Simulation summary

orthorhombic MoN<sub>4</sub>Nb<sub>3</sub> [Pmm2, #25], +4.5% uniaxial strain along [010]
functional: PBEsol
mean atomic volume: 10.7 Å³ per atom

SrZnRuO4 [I4mm]
functional: PBEsol
a: 3.767 angstrom
unit-cell parameter c: 12.27 angstrom
density: 6.065 g/cm^3
mean nearest-neighbour (NN) spacing: 1.961 angstrom